Calculated properties

LAK ΔSCF on r²SCAN geometries predicts that the O atom (of those within 4 Å) whose 1s level changes most at an O vacancy (charge +2) in amorphous InGaZnO4 (cooled at 3 K/ps) (remark: not checked against measurements; a learned potential made the glass; some sites aren't minima in HSE06; some sites include a lasting rearrangement of the glass) has a dispersion (1 s.d.) of oxygen 1s core-level shifts among 28 sites of 0.34 eV.